With WC, we obtain for the (0 1 0) face of Au₃In₅Sb (space group Imm2, #44) (7.0 Å thin film) a WF of 4.13 eV.

Calculations on the (0 1 0) face of Mg₅Rh₆Sn (space group Cmmm, #65) (13.1 Å thin film) with GGA-PBEsol yield a WF of 4.32 eV.

With GGA-PBEsol, we obtain for the (0001) face of Co₃Ga₄ (space group R3̄m, #166) (12.8 Å thin film) a WF of 4.73 eV.

With MVS, we obtain for the (0001) face of Pd₃V (space group P6₃/mmc, #194) (6.6 Å thin film) a WF of 4.67 eV.

With HSE06, we obtain for the (1 1 0) face of Au₄HfSc (space group P4/mmm, #123) (7.5 Å thin film) a WF of 4.46 eV.

Calculations on the (0001) face of Ge₂Nb (space group P6₄22, #181) (13.5 Å thin film) with r²SCAN+SOC yield a WF of 4.29 eV.

Calculations on the (100) surface of PtNi3 (space group I4/mmm) (3.6 Å film) with optB88-vdW yield a WF of 5.18 eV.

Calculations on the (110) surface of AgIn4 (space group I4/mmm) (7.0 Å film) with r²SCAN yield a WF of 4.15 eV.

With HSE06, we obtain for the (0 1 0) face of Mo₁₃W₂ (space group P1̄, #2) (12.8 Å thin film) (remark: doubtful: a label or description may not fit the structure that was computed) a WF of 4.10 eV.

With EV93, we obtain for the (1 1 0) face of F₃InLi (space group P1̄, #2) (8.8 Å thin film) a WF of 4.68 eV.

Calculations on the (1 0 0) face of IrRh₃ (space group I4/mmm, #139) (5.7 Å thin film) with HSE06 yield a WF of 5.00 eV.

Calculations on the (1 1 1) face of IrMn₃ (space group Pm3̄m, #221) (6.2 Å thin film) with PBEsol+SOC (remark: doubtful) yield a WF of 5.16 eV.

With WC, we obtain for the (112̄0) face of AuBiSn₂ (space group R3m, #160) (4.3 Å thin film) a WF of 4.50 eV.

Calculations on the (110) surface of TaRuAu (space group I4mm) (11.7 Å film) with MGGAC yield a WF of 4.85 eV.

With r²SCAN+D3(BJ), we obtain for the (100) surface of NbGeAs (space group P4/nmm) (10.7 Å film) a WF of 4.44 eV.

With r²SCAN+SOC, we obtain for the (110) surface of TaNb4CN4 (space group I4mm) (8.8 Å film) a WF of 3.11 eV.

Calculations on the (0 1 0) face of BaIrO₅ (space group P1̄, #2) (11.6 Å thin film) with r²SCAN+D3(BJ) yield a WF of 5.14 eV.

Calculations on the (1 0 0) face of SnZr₂ (space group Pnma, #62) (11.8 Å thin film) with GGA-PBEsol yield a WF of 3.69 eV.

Calculations on a nanosheet of HfSe₅ (space group Cmcm, #63) (2-layer stack) with BEEF-vdW yield a WF of 5.31 eV.

Calculations on the (101̄0) face of CuPbY (space group P6₃mc, #186) (3.9 Å thin film) with HSE03 yield a WF of 3.97 eV.

Calculations on a (001)-cut slab of Ta₂W₃ (thickness ≈ 8 Å, indexed as {100} in the underlying cubic cell, Mo substituted for the outermost W) with LDA+SOC yield a WF of 4.18 eV.

With HSE06, we obtain for the (101̄0) face of Al₃NiTi₂ (space group P6₃/mmc, #194) (8.8 Å thin film) (remark: doubtful) a WF of 4.05 eV.

With r²SCAN-L, we obtain for the (1 0 0) face of F₄Pd (space group Fdd2, #43) (6.9 Å thin film) a WF of 8.70 eV.

With WC, we obtain for the (100) surface of Y2Ni2Sn (space group P4/mbm) (7.3 Å film) a WF of 2.51 eV.